PBEsol on r2SCAN+rVV10 geometries run on shorted capacitor of monoclinic (P21/c) ZrO2 (001) between Ni(001) electrodes, 8 cation planes, clamped to the polar-phase lattice, diad axis a along the polar phase's long axis, fcc nickel electrodes lattice-matched to the film, ideally abrupt, monodomain (remark: not checked against measurements) finished: energy measured from that of the same MIM capacitor with a polar film = -68 meV per formula unit, interface and electrostatic-field part of the energy difference from the polar capacitor = -0.22 J/m^2
PBEsol on r2SCAN+rVV10 geometries run on P42/nmc-phase HfO2(100) slab between two Ta-terminated TaN(111) contacts held at the same potential, 8 cation planes thick, polar-phase lattice imposed, pseudocubic Miller indices, fourfold axis in the interface plane along the polar phase's long axis, rock-salt TaN strained to the film, atomically sharp single-domain model (remark: not checked against measurements; an electrode reconstructed; an electrode reconstructed in the reference capacitor) finished: energy measured from that of the same MIM capacitor with a polar film = 112 meV per formula unit, interface and electrostatic-field part of the energy difference from the polar capacitor = 0.28 J/m^2